Calculated properties

Calculations on an O atom (neighbours Zn at 1.90 Å (which has 3 O), Zn at 1.92 Å (3 O), Zn at 1.97 Å (4 O), Zn at 2.08 Å (4 O); 2.61 Å from the defect) at an O vacancy (charge +2; the missing O was bonded to 1 Ga and 3 Zn; nearest metals Zn at 2.3 Å, Zn at 2.4 Å, Ga at 2.7 Å, Zn at 2.7 Å and Zn at 3.2 Å) in amorphous Ga-Zn oxide (Ga:Zn = 1:5) (1 eV broadening, energy scale calibrated to ZnO's measured peak) with LAK with a full core hole on r²SCAN geometries (remark: such values missed their lab check; a learned potential made the glass) yield an onset of the O K-edge absorption (where the cross-section reaches 0.25 Mb) of 532.49 eV, a centroid of the O K-edge absorption (over 528 to 548 eV) of 538.37 eV, a peak energy of the O K-edge absorption (1st of 2 peaks) of 533.7 eV and a peak energy of the O K-edge absorption (2nd of 2 peaks) of 541.4 eV.
Calculations on rutile TiO2 codoped with 2 Ga_Ti and 1 Mo_Ti per 16 f.u. (lowest-energy configuration in the search, zero-stress geometry, symmetry Cm, a ≤ b along the parent rutile axes) with DFT-PBEsol (remark: not checked against measurements; functionals disagree on whether it's polar; the cell is polar, so this may be a frozen ferroelectric's response; undoped rutile TiO2 comes out much too soft; includes local shifts around the defects) yield an ionic polarization from formal charges of 7.1 μC/cm².
Calculations on gaseous AlClBr2 (name: dibromochloroaluminium) with G0W0@ωB97X-D3(BJ)//ωB97X-D3(BJ) yield a binding energy of occupied level 1 (counted from the highest, with levels of like energy grouped) of 11.2 eV.
With PW6B95-D3(BJ)//ωB97X-D3(BJ), we obtain for an intermediate in the gas-phase ligand metathesis MoO2I2 + TiCl4 → MoO2ClI + TiCl3I (2S+1 = 1, both reactant-side and product-side bonds present) (remark: not checked against measurements) an enthalpy at 298 K relative to the separated reactants of 21.6 kJ/mol.